We ran r²SCAN on the (110) surface of Fe3CoPt4 in P4/mmm (7.6 Å film) and found that its avg. NN distance r_NN is 2.626 angstrom, its vertical distance between the film's topmost and bottommost nuclei is 5.763 angstrom and its shortest interatomic distance is 2.600 angstrom.

We ran r2SCAN+D3(BJ) on a free-standing 2D crystal of Hf2Pt3S7Se3 in Cm, no. 8 (2-layer) and found that its avg. NN distance r_NN is 2.452 angstrom, its thickness t measured between outermost atomic centres is 9.202 angstrom and its average interlayer spacing is 5.805 angstrom.

We ran r²SCAN on a (10-10)-oriented La2Zn6Ge3 surface in P-62m, no. 189 (film thickness 13.2 Å) and found that its avg. NN distance r_NN is 2.639 angstrom, its vertical distance between the film's topmost and bottommost nuclei is 11.74 angstrom and its shortest interatomic distance is 2.468 angstrom.

When a (001)-oriented Y2Au surface in Pnma, no. 62 (film thickness 13.3 Å) is calculated with r²SCAN, the avg. NN distance r_NN is 2.871 angstrom, the vertical distance between the film's topmost and bottommost nuclei is 11.94 angstrom and the shortest interatomic distance is 2.796 angstrom.

We ran r²SCAN on a (001)-oriented Zr2N surface in I41/amd, no. 141 (film thickness 4.8 Å) and found that its avg. NN distance r_NN is 2.276 angstrom, its vertical distance between the film's topmost and bottommost nuclei is 2.657 angstrom and its shortest interatomic distance is 2.273 angstrom.

When a (100)-oriented silver metagermanate surface in Cmc21, no. 36 (film thickness 9.7 Å) is calculated with r²SCAN, the avg. NN distance r_NN is 1.897 angstrom, the vertical distance between the film's topmost and bottommost nuclei is 7.917 angstrom and the shortest interatomic distance is 1.737 angstrom.

When a (101)-oriented Nb8Au surface in I4/mmm, no. 139 (film thickness 9.5 Å) is calculated with r²SCAN, the avg. NN distance r_NN is 2.721 angstrom, the vertical distance between the film's topmost and bottommost nuclei is 8.047 angstrom and the shortest interatomic distance is 2.620 angstrom.

When a (110)-oriented hafnia surface in Pca21, no. 29 (film thickness 7.2 Å) is calculated with HSE06, the avg. NN distance r_NN is 2.016 angstrom, the vertical distance between the film's topmost and bottommost nuclei is 5.763 angstrom and the shortest interatomic distance is 1.933 angstrom.

When the (001) surface of Ti4Nb2Mo in P-1 (12.1 Å film) is calculated with r²SCAN, the avg. NN distance r_NN is 2.636 angstrom, the vertical distance between the film's topmost and bottommost nuclei is 10.79 angstrom and the shortest interatomic distance is 2.557 angstrom.

When the (100) surface of MgTe in P42/mnm (11.6 Å film) is calculated with HSE06, the avg. NN distance r_NN is 2.729 angstrom, the vertical distance between the film's topmost and bottommost nuclei is 8.033 angstrom and the shortest interatomic distance is 2.683 angstrom.

We ran r²SCAN on a (10-10)-oriented WCo surface in R-3m, no. 166 (film thickness 5.4 Å) and found that its avg. NN distance r_NN is 2.547 angstrom, its vertical distance between the film's topmost and bottommost nuclei is 4.327 angstrom and its shortest interatomic distance is 2.519 angstrom.

When a free-standing 2D crystal of TaMo2S6 in Cm, no. 8 (1-layer) is calculated with r2SCAN+D3(BJ), the avg. NN distance r_NN is 2.412 angstrom, the thickness t measured between outermost atomic centres is 3.111 angstrom, the cell length a is 3.242 angstrom and the length of lattice vector b is 16.84 angstrom.

We ran r²SCAN on a (010)-oriented Pt6Cu5Al surface in Cmmm, no. 65 (film thickness 11.7 Å) and found that its avg. NN distance r_NN is 2.581 angstrom, its vertical distance between the film's topmost and bottommost nuclei is 10.04 angstrom and its shortest interatomic distance is 2.546 angstrom.

When a (010)-oriented ZnSnPSb surface in Cc, no. 9 (film thickness 8.4 Å) is calculated with HSE06, the avg. NN distance r_NN is 2.483 angstrom, the vertical distance between the film's topmost and bottommost nuclei is 6.936 angstrom and the shortest interatomic distance is 2.348 angstrom.

We ran r²SCAN on a (100)-oriented cesium copper tribromide surface in I4/mmm, no. 139 (film thickness 3.7 Å) and found that its avg. NN distance r_NN is 2.563 angstrom, its vertical distance between the film's topmost and bottommost nuclei is 3.329 angstrom and its shortest interatomic distance is 2.209 angstrom.

We ran r²SCAN on a (110)-oriented ordered RuGe0.5Sn0.5 surface in P4/mmm, no. 123 (film thickness 4.4 Å) and found that its avg. NN distance r_NN is 2.597 angstrom, its vertical distance between the film's topmost and bottommost nuclei is 2.472 angstrom and its shortest interatomic distance is 2.538 angstrom.

We ran r²SCAN on the (110) surface of HfAg4Zn5 in P4/mmm (4.3 Å film) and found that its avg. NN distance r_NN is 2.653 angstrom, its vertical distance between the film's topmost and bottommost nuclei is 3.064 angstrom and its shortest interatomic distance is 2.621 angstrom.

When a free-standing 2D crystal of ordered MoSe1.75S0.25 in R3m, no. 160 (1-layer) is calculated with HSE06+D3, the avg. NN distance r_NN is 2.465 angstrom, the thickness t measured between outermost atomic centres is 3.350 angstrom and the cell length a is 6.497 angstrom.

We ran r²SCAN on a (010)-oriented Sc4ZrN5 surface in Immm, no. 71 (film thickness 6.7 Å) and found that its avg. NN distance r_NN is 2.205 angstrom, its vertical distance between the film's topmost and bottommost nuclei is 4.505 angstrom and its shortest interatomic distance is 2.141 angstrom.

We ran r²SCAN on a (001)-oriented Ni8ZnSi2 surface in Immm, no. 71 (film thickness 5.3 Å) and found that its avg. NN distance r_NN is 2.321 angstrom, its vertical distance between the film's topmost and bottommost nuclei is 3.818 angstrom and its shortest interatomic distance is 2.258 angstrom.

When a (001)-oriented ScAu4 surface in I4/m, no. 87 (film thickness 6.0 Å) is calculated with r²SCAN, the avg. NN distance r_NN is 2.849 angstrom, the vertical distance between the film's topmost and bottommost nuclei is 4.035 angstrom and the shortest interatomic distance is 2.811 angstrom.

When a (100)-oriented TiV5 surface in Cmmm, no. 65 (film thickness 4.3 Å) is calculated with r²SCAN, the avg. NN distance r_NN is 2.400 angstrom, the vertical distance between the film's topmost and bottommost nuclei is 2.208 angstrom and the shortest interatomic distance is 2.334 angstrom.

We ran r²SCAN on a (010)-oriented La5Sn2Ge surface in Pbam, no. 55 (film thickness 19.0 Å) and found that its avg. NN distance r_NN is 3.127 angstrom, its vertical distance between the film's topmost and bottommost nuclei is 17.99 angstrom and its shortest interatomic distance is 2.989 angstrom.

We ran HSE06+D3 on a free-standing 2D crystal of ScBr2I in C2/m, no. 12 (1-layer) and found that its avg. NN distance r_NN is 2.711 angstrom, its thickness t measured between outermost atomic centres is 3.409 angstrom, its cell length a is 6.781 angstrom and its length of lattice vector b is 12.25 angstrom.